- α-cristobalite SiO2(101) at a hydroxyl coverage of 4.9 nm⁻² (one OH per silanol Si), reaction O-H* + Ta(OMe)5 → O-Ta(OMe)4* + MeOH (first ligand exchange), 1.63 nm² cell: r²SCAN+rVV10 theoretical E_LUMO − E_HOMO of the thin slab before the step (surface states counted) 6.71 eV, theoretical transition-state bandgap of the thin slab with surface states included 5.18 eV, theoretical post-reaction bandgap of the thin slab with surface states included and any volatile product desorbed 5.37 eV
- H-covered Ge(111) with one adatom bound to each topmost Ge, etch step (*Ge)2GeF2 + HCl(g) → (*Ge)GeClF2 + *GeH (HCl breaking the Ge-Ge back bond; once the site has reacted with 1 HF), 1.25 nm² cell: r²SCAN+rVV10 (remark: its k-points omit Γ, so the gap may be too wide) theoretical thin-slab energy gap before the reaction step, taking surface states into account 1.55 eV, theoretical transition-state bandgap of the thin slab with surface states 1.11 eV, theoretical E_g of the thin slab with adsorbed products, surface states included 1.39 eV
- a-Si3N4 surface model with 4.3 NH2 sites and 4.3 NH sites per nm², etch step (*N)3Si(OH) + H2O(g) → (*N)2Si(OH)2 + *NH (H2O breaking the Si-N back bond), at the Si that starts bonded to O at 1.65, N at 1.73, N at 1.78 and N at 1.79 Å, whose 1.79 Å bond breaks, 1.16 nm² cell: r²SCAN+rVV10 (remark: one patch of a glass that a learned potential made; one site of one small amorphous model; the surface is metastable, as it has a lower form) theoretical thin-slab energy gap before the reaction step, taking surface states into account 3.79 eV, theoretical transition-state bandgap of the thin slab with surface states 3.89 eV